Computed values

crystal	space group	theory	remark	bulk modulus B [GPa]
monoclinic SnGe$_3$S$_8$	C2, no. 5	DFT-PBEsol	-	19
tetragonal Ba$_2$LuO$_3$Br	P4/nmm, no. 129	DFT-PBEsol	-	63
monoclinic Nb$_2$S$_5$	C2/m, no. 12	DFT-r2SCAN	doubtful: it relaxed to a cell whose proportions differ from the given one's by over 8%	19
tetragonal Sr$_2$GaO$_4$	I4/mmm, no. 139	DFT-PBEsol	-	114
ScPd2Cu	P4/mmm	DFT-r2SCAN	-	151
RuCu2Al	F-43m	DFT-PBEsol	-	188
tetragonal Zr$_3$AgZn$_2$	P4mm, no. 99	DFT-PBEsol	-	106
hexagonal MoNi$_2$	P6/mmm, no. 191	HISS	-	278